Computed values

| Crystal | Symmetry | System | Functional | Remark | Result |
|---|---|---|---|---|---|
| Cs3Rb3ZnHg2Te3 | Imm2 | - | r2SCAN+D3(BJ)-ATM | - | relative permittivity εr (electronic contribution, averaged over directions) 5.560; zero-frequency electronic refractive index (directional average) 2.358 |
| Cs3RbPd2Te3Se | P1 | - | PBEsol | doubtful | relative permittivity εr (electronic contribution, averaged over directions) 7.356; zero-frequency electronic refractive index (directional average) 2.712 |
| Ga₅PAs₄ | I-4 | - | PBEsol | doubtful | relative permittivity εr (electronic contribution, averaged over directions) 13.20; zero-frequency electronic refractive index (directional average) 3.633 |
| BaC₂N₂S₂ | C2/c | - | PBEsol | - | relative permittivity εr (electronic contribution, averaged over directions) 3.440; zero-frequency electronic refractive index (directional average) 1.855 |
| Cs₂NaP | P6₃/mmc | - | PBEsol | doubtful | relative permittivity εr (electronic contribution, averaged over directions) 7.610; zero-frequency electronic refractive index (directional average) 2.759 |
| NaLiCl₂ | Amm2 | - | r2SCAN | - | relative permittivity εr (electronic contribution, averaged over directions) 2.262; zero-frequency electronic refractive index (directional average) 1.504 |
| Li₂TiTeO₆ | R3 | - | PBEsol | - | relative permittivity εr (electronic contribution, averaged over directions) 4.308; zero-frequency electronic refractive index (directional average) 2.075; Δn (ne − no) -0.392 |
| Al₃GaO₄ | C2 | - | PBEsol | - | relative permittivity εr (electronic contribution, averaged over directions) 4.560; zero-frequency electronic refractive index (directional average) 2.135 |
| AgSbO₂ | C2/c | on the lattice of NaSbO2 | PBEsol | doubtful | relative permittivity εr (electronic contribution, averaged over directions) 7.345; zero-frequency electronic refractive index (directional average) 2.710 |
| Bi5SbWO12 | P1 | - | r2SCAN | - | relative permittivity εr (electronic contribution, averaged over directions) 5.862; zero-frequency electronic refractive index (directional average) 2.421 |
| HgPb₂I₂Cl₂ | Cm | - | r2SCAN | - | relative permittivity εr (electronic contribution, averaged over directions) 4.797; zero-frequency electronic refractive index (directional average) 2.190 |
| CaZn3Se4 | Pm | - | PBEsol | doubtful | relative permittivity εr (electronic contribution, averaged over directions) 6.598; zero-frequency electronic refractive index (directional average) 2.569 |
| Zr₃GeO₈ | I-42m | -1% biaxial strain in the (110) plane | r2SCAN+D3(BJ)-ATM | - | relative permittivity εr (electronic contribution, averaged over directions) 4.785; zero-frequency electronic refractive index (directional average) 2.188 |
| TaAsO5 | P4/n | - | LDA | - | relative permittivity εr (electronic contribution, averaged over directions) 4.357; zero-frequency electronic refractive index (directional average) 2.087; Δn (ne − no) 0.031 |
| Mg2GeSiN4 | I-4 | - | AK13 | - | relative permittivity εr (electronic contribution, averaged over directions) 4.147; zero-frequency electronic refractive index (directional average) 2.036; Δn (ne − no) 0.080 |
| CaBiAsO₆ | P312 | - | r2SCAN | - | relative permittivity εr (electronic contribution, averaged over directions) 3.954; zero-frequency electronic refractive index (directional average) 1.988; Δn (ne − no) -0.320 |